DFT results

We ran B2GP-PLYP-D3(BJ)//ωB97X-D3(BJ) on the gas-phase ion-pair formation e⁻ + Co(CO)3(NO) → Co(CO)3⁺ + NO⁻ + e⁻ (remark: not checked against measurements) and found that its thermochemical threshold energy at 0 K is 8.78 eV.
When Ti_Mo in free-standing monolayer 2H-MoSe2 is calculated with HSE06 (remark: such sites, shapes and spins missed their lab check), the Bader charge of the Ti atom (charge -1) is 1.60 e, the net spin moment (charge -2) is 0.0 μB, the distance from the Ti atom to its nearest neighbour, Se (charge -2) is 2.52 Å and the Bader charge of the Ti atom (charge -2) is 1.60 e.
When an O atom (bonded to 4 In at 2.11 to 2.44 Å) in a-In2O3 (quenched, defect-free, sample ID 4) is calculated with HSE06 on r²SCAN geometries (remark: such values missed their lab check; a learned potential made the glass), the quadrupole coupling C_Q of ¹⁷O is -3.00 MHz.
When ZnO (P63mc) with Mo on 2.78% of the Zn sites (1.2×10²¹ cm⁻³) (periodic array of neutral dopants, at the undoped r2SCAN lattice, site symmetry 3m, no spin-orbit coupling) is calculated with LAK on r²SCAN geometries (remark: the same calculation in HSE06 missed its lab check; the Fermi level is uncertain), the Fermi level above the valence band edge is 3.027 eV and the rise of the absorption edge is 1.769 eV.